Simulation summary

Mo(CH2CHCH2)* → Mo* + CH2CHCH2* on the Mo(111) surface by RPBE//rev-vdW-DF2 (remark: this method puts whole depositions too far uphill) => ΔEr (each adsorbed species calculated separately) 0.40 eV
β-Si3N4 (P63/m), C on Si's site next to interstitial O, charge -1, spin 1/2, about C1 symmetry, nucleus: N with 3 Si at 1.73 to 1.75 Å, 2.75 Å from the atom with the most spin by DD-PBE0 on HSE06 geometries (remark: this charge is never the stable one) => ¹⁴N isotropic hyperfine coupling constant 3.55 MHz, axial part b of the ¹⁴N hyperfine interaction (A∥ = a_iso + 2b) 1.69 MHz, quadrupolar coupling constant CQ for nitrogen-14 -2.32 MHz, spin density integrated over the atom's Voronoi cell 0.027 electrons
an isolated pair of neutral P and Hf atoms, lowest electronic state found, relative to the separate atoms by scalar-relativistic LDA (remark: not checked against measurements) => interaction energy at a separation of 0.25 Å 10063.3 eV, interaction energy at a separation of 0.3 Å 6381.3 eV, interaction energy at a separation of 0.35 Å 4259.2 eV, interaction energy at a separation of 0.4 Å 2956.0 eV, interaction energy at a separation of 0.45 Å 2100.2 eV, interaction energy at a separation of 0.5 Å 1511.7 eV
oxygen-deficient m-ZrO2, S.G. P21/c, 3.12% of the oxygen sublattice vacant without charge compensation, lattice-matched to the (111) plane of the polar phase at 0% biaxial strain, in its own lowest-energy orientation, Zr32O62 supercell by r²SCAN+rVV10 (remark: the monoclinic phase is strongly distorted) => volumetric mass density 5.747 g/cm³, effective polar phonon frequency 268 cm-1
α-Al2O3, substitutional Cu impurity at the Al site (Cu(Al)), +1 charge state, S = 1/2, symmetry close to C1 by DD-PBE0 on HSE06 geometries => net unpaired spin on all aluminum atoms combined 0.00 electrons, net unpaired spin on all copper atoms combined 0.56 electrons, net unpaired spin on all oxygen atoms combined 0.44 electrons
clean C54-TiSi2(001) slab, surface Ti atom (bonded to 8 Si, and to Cl and Zr of the adsorbate; level with the adsorbate-free surface's top heavy atom; one of 2 alike) beside intact adsorbed ZrCl4, adsorbed at a surface density of 0.64 × 10¹⁴ per cm² by RPBE ΔSCF on r²SCAN+rVV10 geometries (remark: its lab check passed, but had no case like this; the thin slab distorts; the surface is metastable, as it has a lower form; partly dissociated, with a bond stretched by over 18%) => Ti 2p3/2 chemical shift referenced to the substrate's own Ti 2p3/2 line 0.56 eV
InGaZnO4 (P2/m, #10), pair made of a substitutional Li impurity at the Zn site and a substitutional Si impurity at the Ga site (Li(Zn)–Si(Ga)), Ga and Zn ordered in rows, charge +1, spin 1/2, about C1 symmetry, nucleus: O with 1 Ga at 1.92 Å, 1 Li at 2.02 Å and 1 Zn at 2.03 Å, with the most spin by PBEsol on HSE06 geometries => isotropic ¹⁷O hyperfine constant A_iso -24.0 MHz, A_dip(¹⁷O) (A∥ = A_iso + 2A_dip) -83.4 MHz, quadrupolar coupling constant χ of oxygen-17 -7.45 MHz, spin density integrated over the atom's Voronoi cell 0.561 electrons
fluorinated monoclinic ZrO2(-111), with 18.0 F per nm², etch step *ZrF5 + *O + HF(g) + HF(g) → *ZrF5-F + *O-H + HF(g) (HF splitting its H-F bond over ZrF5 and O, with a second HF as the proton's relay), periodic slab with a lateral area of 1.33 nm² by HSE06-D3(BJ)//r²SCAN+rVV10 (remark: not checked against measurements; a higher saddle may lie on the way; other bonds change too; the barrier may be largely the molecule's release from another site; the product isn't quite the equation's; the saddle covers only a later part of the step; the saddle covers only part of the step; the surface is metastable, as it has a lower form) => backward activation energy Ea,b (adsorbed products as reference) 0.74 eV
CH3CH2CHC adsorbed on the Si-terminated (112) surface of tetragonal WSi2 by r²SCAN+rVV10//rev-vdW-DF2 (remark: the same calculation in rev-vdW-DF2 missed its lab check) => formation energy ΔEf with respect to gaseous CH4 and H2 3.49 eV
Ir(111), with a quarter layer of O in fcc hollows (2×2), surface Ir atom (bonded to 9 Ir, and to N of the adsorbate; 1.1 Å below the adsorbate-free surface's top heavy atom) beside reacted SiH(NMe2)3 (rearranged), coverage 0.98 per nm² by PBEsol ΔSCF on r²SCAN+rVV10 geometries (remark: its lab check passed, but had no case like this; other products may be lower) => Ir 4f7/2 binding energy (referenced to the Fermi level, calibrated to one measured line) 60.65 eV, Ir 4f7/2 chemical shift referenced to the substrate's own Ir 4f7/2 line -0.16 eV
gas-phase dissociative ionization e⁻ + InH(OMe) → In(OMe)⁺ + H + 2 e⁻ by B2GP-PLYP-D3(BJ)//ωB97X-D3(BJ) (remark: not checked against measurements) => thermochemical threshold at 0 K 9.06 eV
pristine Si(100) with tilted dimers in a p(2×2) arrangement, reaction Ge2H6 → GeH3* + GeH3*, supercell area 1.18 nm², p_gas = 10 Pa by transition-state theory on optB88-vdW//r²SCAN+rVV10 (remark: r2SCAN+rVV10 missed its lab check on sticking probabilities; a lower path may exist; with estimated vibrations) => log10 of the surface reaction rate constant relative to the adsorbed state, k in s⁻¹, T = 250 °C 7.3
V_O–S complex near the a-HfO2/a-In2O3 interface, depth in a-HfO2 = 1.0 Å, relative to interface 1 by HSE06 (remark: one site in one model) => M_tot (spin) for charge state +4 0.00 μB, shortest bond length of the S atom, to O, charge state +4 1.539 Å, IAO charge on the sulfur atom (q = +4) 0.98 e
hydroxylated bixbyite Y2O3(111), with 3.1 bridging OH per nm², reaction OH* + MeSO3H → O3SMe* + H2O (surface group's replacement), 1.94 nm² cell by r²SCAN+rVV10 (remark: the saddle covers only a later part of the step; the saddle may be that of another motion) => Bader charge of the reacting H atom at the transition state 0.65 e
Cu (Fm-3m, #225), adsorbed atomic H on the (111) surface, H in an fcc hollow at the {100}-microfaceted (A) step of unreconstructed (557), coordinated to 1 step-edge Cu and 2 terrace Cu, terrace width 12.4 Å, H spacing 7.6 Å along the step by r²SCAN+rVV10 on rescaled PBEsol geometries (remark: not checked against measurements) => E − E(most stable terrace site) -0.01 eV
the reaction Rh(hfac)* → Rh* + hfac* on Rh(211), hfac: hexafluoroacetylacetonate by harmonic transition-state theory on RPBE//rev-vdW-DF2 (remark: the barrier may be too low, as DFT didn't follow the whole path; the saddle is mainly another motion than the bond's breaking) => lg(k_fwd/s⁻¹) at 200 °C 7.2, lg(k_fwd/s⁻¹) at 300 °C 8.3, lg(k_fwd/s⁻¹) at 400 °C 9.0, log10 of the reverse rate coefficient in s⁻¹ per surface site at 300 °C, for unit coverages of the reacting species 12.3